Calculated properties

PBEsol gives a (110) film of Hf2 Rh1 Zn1 (thickness ≈ 9 Å) a work function of 4.3 eV.

PBEsol predicts that Pb substituting for Sb (8-fold site) in USb2 (P4/nmm) (1 in 16) has a substitution energy of 0.7 eV.

HISS predicts that Ta2Nb2As7P (P1) has a computed band gap of 0.0 eV.

PBEsol predicts that the (1 1 0) facet of wolframite-type ScTaO4 (3.7 Å thick film) has a computed band gap of 3.6 eV.

SOGGA gives the (1 0 0) facet of Ag1 Bi1 In1 (Immm, orthorhombic) (8.3 Å thick film) (remark: doubtful: it includes the strain energy of another functional's geometry) a surface energy of 0.8 J/m².

PET-MAD-S 1.6 (machine-learned potential) gives In3GaAs2Sb2 (C2/m) a bulk modulus of 54 GPa.

PBEsol gives the (110) surface of Pd5Ni (P4/mmm) (3.8 Å film) a computed band gap of 0.0 eV.

PBEsol predicts that a (11-20) film of As2 Be1 K2 Rb2 (about 8 Å thick, orientation given in the ordered crystal's axes, with iron in place of the outermost beryllium) has a largest spin moment on one atom of 3.056 μB.

PBEsol predicts that Ni substituting for Pd in Y3Ir2Pd (C2/m) (1 in 4) has a substitution energy of 1.1 eV.

PBEsol gives V(Pd)⁰ (site 3 of 5) in Mn1 Nb1 Pd14 (P4/mmm, tetragonal) (32-atom supercell, elemental reference states) a formation energy of 1.8 eV.

PBEsol predicts that S substituting for I (site 2 of 2) in EuLaI4 (C2/c) (1 in 16) has a substitution energy of -1.0 eV.

HSE06 predicts that In(Hg) in Ag1 Cu1 Hg1 Se4 Si1 (I-4, tetragonal) (1 in every 4 substituted) has a computed widest gap near the Fermi level of 0.457 eV and a computed gap between filled and empty levels of 0.000 eV.